Computed values

SnHfS4, nanosheet, in the SnPtS4 lattice; DFT-PBEsol; electron affinity χ: 6.2 eV
CoAgSn8 (C222); MACE-MPA-0 (machine-learned potential) (remark: without LO-TO splitting); ω_max(Γ): 179 1/cm